Computed values

[vdW-DF3-opt1] Ni3Al2ZnGa (#12) (remark: doubtful: it includes the strain energy of another functional's geometry): mixing energy relative to Ni3Zn3Ga and Ni3Al3Ga in the R-3m structure = 3.163 meV per atom